* thermal ALD of TaN on N-terminated ε-TaN(10-11) from TaCl5, then NH3, doses: 10 Pa for 2 s then 100 Pa for 10 s, with 5 s purges: a mean-field microkinetic model on r2SCAN+rVV10//rev-vdW-DF2 (worse than guessing on published processes) (remark: this model missed its lab check; the model lacks some of a nitride's states, so a lack of growth may be false; no growth of TaN; that may be false, as this functional puts deposition too far uphill) net N growth per cycle at 200 °C 0.00 atoms/nm², net Ta growth per cycle at 200 °C 0.00 atoms/nm², net N growth per cycle at 300 °C 0.022 atoms/nm², net Ta growth per cycle at 300 °C 0.013 atoms/nm²